Computed values

formula  system  functional  remark  shortest In–O bond length [Å]  longest In–O bond [Å]  minimum In–O bond distance to the substrate [Å]  max. In-O bond length (adsorbate-substrate) [Å]  height z (z = 0 at the top heavy atom of the adsorbate-free surface) [Å]
a-InGaZnO₄ with OH coverage of 6.9 nm⁻²  In atom (in C5H8InO3; bonded to 3 O, and to 2 O of the surface) of the adsorbed product of the step O-In(acac)2* + H2O → O-In(OH)(acac)* + Hacac (earlier: In(acac)3 binds at O-H and loses acac as Hacac), adsorbed at a surface density of 0.86 × 10¹⁴ per cm²  r2SCAN+rVV10  one small patch, and a learned potential made the glass; the surface is metastable, as it has a lower form; the product may have lower forms  2.02  2.17  2.09  2.16  1.0